[optB86b-vdW] Sc4PtCu2Al (R-3m, rhombohedral), Ni_Cu center, 1 out of 8 (remark: doubtful: it includes the strain energy of another functional's geometry): substitutional energy = -0.37 eV
[r2SCAN] Y5TiN6 (C2/m), O substituting for N (site 1 of 2), 1 in 18: substitutional energy = -2.82 eV